Computed values

beta-Li3PO4 (Pmn21), gap: HSE06, wavelength: 589, thickness: 500 | r2SCAN with independent particles and HSE06's gap, where absorption reaches 1 per μm (remark: by direct transitions alone, 0.76 eV above the indirect gap) | photon energy at which the absorption coefficient reaches 1 μm⁻¹ 8.77 eV